Computed values

Compound, Symmetry, System, Functional, Remark, Result
FeIr₆Pt, "P4/mmm, #123", "neutral Fe vacancy, calculated in a cell of 32 atoms", r²SCAN, doubtful, net spin magnetisation per cell 8.461 μ_B
CrGeMnV, "F-43m, #216", "neutral antisite Cr on the vanadium sublattice, calculated in a cell of 32 atoms", r²SCAN, doubtful, average outward displacement of the defect's nearest neighbors 0.008 Å; maximum displacement of a host atom from its unrelaxed position 0.018 Å
Ca₄La, "R-3m, #166", -, PET-OMat-S (machine-learned potential), without LO-TO splitting, maximum zone-center phonon frequency (no LO-TO splitting) 144 1/cm
AsLaORh, "P4/nmm, #129", -, MACE-MPA-0 (machine-learned potential), -, ΔHf -2.03 eV per atom
CuMoO₄-III (010), -, film 9.7 angstroms in thickness, HSE, not the ground state, calculated energy band gap 2.97 eV
1T-TiS2, P-3m1, "Ge substituting for Ti, 1 in 9", DFT-LDA, doubtful: it includes the strain energy of another functional's geometry, substitution energy E_sub 4.05 eV
C₃TaVW, "P3m1, #156", "substitutional Cr impurity at the vanadium site, 1 out of 4", r²SCAN, "doubtful: the cells may be in different spin or electronic states, so their differences needn't come from the stated change", cell parameter a 3.082 Å; cell parameter along the c axis 7.467 Å; average nearest-neighbor distance at the 6-coordinate dopant site 2.133 Å; atomic volume change ΔΩ/Ω0 0.642 %
ordered In₀.₆Al₀.₄P₀.₂Sb₀.₈, "R3m, #160", -, PET-MAD-S 1.6 (machine-learned potential), -, "C44 20.16 GPa; Poisson's ratio νH in the Hill approximation 0.293; hardness (Vickers, empirical estimate) 3.530 GPa; vL (polycrystal) 4.015 km/s; polycrystalline shear wave velocity 2.173 km/s; θD from the mean sound velocity 230.5 K"
AlAsBa₂Pd₆, "R-3m, #166", "substitutional Ga impurity at the Al site, 1 out of 4", GGA-PBEsol, -, density of states within about 0.4 eV of the Fermi energy 0.378 states/eV per atom
Li2NiO2, -, "(0001) film, about 10 Å thick, with Cu for the outermost Li", AM05, -, vacuum work function 3.78 eV
AlCoCu₆ (11-20), "R-3m, #166", film 6.0 angstroms in thickness, HSE, -, vacuum work function 4.63 eV
Co₂CrIn Heusler alloy, -, "substitutional Tl impurity at the In site, 1 out of 8", GGA-PBEsol, -, density of states within about 0.4 eV of the Fermi energy 1.178 states/eV per atom; electron spin polarization in an energy window around EF 63.67 %; net spin magnetisation per cell 25.05 μ_B; maximum local spin moment 1.788 μ_B
As₂BaCaCd, "Cmc2₁, #36", -, PET-OMat-S (machine-learned potential), without LO-TO splitting, maximum zone-center phonon frequency (no LO-TO splitting) 221 1/cm
Cu₂Sc₂Zn₃, "C2/m, #12", "substitutional Cd impurity at the Zn site (12-fold site), 1 out of 12", r²SCAN, -, density of states within about 0.4 eV of the Fermi energy 0.561 states/eV per atom
InLa₂Pd₆ (10-11), "P-3m1, #164", film 3.9 angstroms in thickness, r²SCAN, -, vacuum work function 2.99 eV
Ca₃InPt₈, "R3m, #160", "substitutional Cd impurity at the In site, 1 out of 4", PET-OMAD-S (machine-learned potential), -, substitution energy E_sub 0.23 eV
MgRuAs, Pnma, -, HSE, -, density of states within about 0.4 eV of the Fermi energy 0.358 states/eV per atom
ordered Cd₀.₄Zn₀.₆S₀.₄Te₀.₆, "R3m, #160", -, r²SCAN, -, cell volume per atom 27.3 Å³ per atom
Hf4AuZnN2, P-6m2, "(11-20) surface, 6.4 Å film", PET-MAD-S 1.6 (machine-learned potential), -, surface formation energy 1.93 J/m2
Co₂MgV (110), "P4/mmm, #123", film 6.1 angstroms in thickness, r²SCAN, doubtful, vacuum work function 4.44 eV
CrCo2Ga, P4/mmm, "neutral H interstitial, 32-atom cell, from the pure elements", GGA-PBEsol, -, formation energy E_f -0.16 eV
ordered Mg₀.₂Cd₀.₈S₀.₄Se₀.₆, "Cm, #8", "substitutional Zn impurity at the Cd site (site 2 of 4), 1 out of 12", optB88-vdW, -, calculated largest gap near EF 0.757 eV; calculated gap between the highest occupied and lowest unoccupied levels 0.757 eV
AlGa₂Mn₃ (100), "Cmmm, #65", film 7.6 angstroms in thickness, DFT-LDA, -, total magnetic moment per atom 1.43 μB/atom
ordered In₀.₅Ga₀.₅Se₀.₂₅Te₀.₇₅, "P3m1, #156", "substitutional Pb impurity at the In site (site 1 of 2), 1 out of 8", HSE06+D3(BJ), -, calculated gap between the highest occupied and lowest unoccupied levels 0.000 eV
Co₃Ga₂Zn, "P4/mmm, #123", -, GGA-PBEsol, -, bulk modulus B 196 GPa
Ge₂LaPdSi (100), "I4mm, #107", film 6.7 angstroms in thickness, HSE, -, vacuum work function 3.94 eV
Sn2GeSi, Pm, "Al substituting for Sn (site 4 of 6), 1 in 12", PET-OMat-S (machine-learned potential), -, substitution energy E_sub 0.07 eV
InAuSb2, P3m1, "(11-20) surface, 6.4 Å film", PBEsol+D3(BJ), -, ionization energy 4.54 eV
Pd, R-3m, "(0001) surface, 4.5 Å film", HSEsol, -, density of states within about 0.2 eV of the Fermi energy 1.351 states/eV per atom
Ca2Ir4Ga3Al, P-4m2, "neutral Ga vacancy (4-fold site), 30-atom cell, from the pure elements", GGA-PBEsol, -, formation energy E_f 2.16 eV
As₂AuLaZn, "P3m1, #156", -, r2SCAN+SOC, doubtful: it includes the strain energy of another functional's geometry, ΔHf -0.82 eV per atom
Pd3As, P1, "Pb substituting for As, 1 in 8", r2SCAN-L, -, density of states within about 0.4 eV of the Fermi energy 0.452 states/eV per atom